{"formula": "Ba2SnGe", "sg": "Amm2", "xc": "PBEsol+D3(BJ)", "mean density of states in a window of roughly ±0.2 eV centred on EF [states/eV per atom]": 0.392, "average band velocity magnitude at EF [10⁵ m/s]": 3.004}